[SCAN+rVV10] Ca2Zn7Al (P-4m2), Ta substituting for Ca, 1 in 8: N(E) within ~0.4 eV of EF = 0.397 states/eV per atom
[PBEsol] Mg8YZn4 (I4/mmm): N(E) within ~0.4 eV of EF = 0.352 states/eV per atom
[r2SCAN] Mg4Ta3MnN8 (R-3m), point defect Mn_{Ta}[0], cell size N_atoms = 32: N(E) within ~0.4 eV of EF = 0.251 states/eV per atom, spin polarization near the Fermi level = 48.10 %, M_tot per cell = 12.06 μ_B, largest single-site spin moment (m_max) = 3.956 μ_B
[AM05] Ti2Al (P-62m), point defect V_{Al}[0], cell size N_atoms = 36: N(E) within ~0.4 eV of EF = 0.986 states/eV per atom
[PBEsol] Mo6PtGa (Pm-3), point defect V_{Pt}[0], cell size N_atoms = 32: N(E) within ~0.4 eV of EF = 0.760 states/eV per atom
[AM05] TaPd14Cu (P4/mmm): N(E) within ~0.4 eV of EF = 1.066 states/eV per atom
[r2SCAN] NbTi2Si3C6 (P3m1), point defect Sc_{Ti} (site 1 of 2), on 1 of 6 sublattice sites: N(E) within ~0.4 eV of EF = 0.178 states/eV per atom
[r2SCAN] Pd4Ag3Te (I4/mmm), point defect Ag_{Te}[0], cell size N_atoms = 32: N(E) within ~0.4 eV of EF = 0.347 states/eV per atom